DFT results

Q: What does HISS give for Y2BiO2 [I4/mmm] (+4.5% uniaxial strain along [100]) (remark: without LO-TO splitting)?
A: The maximum zone-center phonon frequency (no LO-TO splitting) is 544 cm-1.

Q: What does PET-OMat-S (machine-learned potential) give for RbInAsH [P3m1]?
A: The bulk elastic modulus is 26 GPa.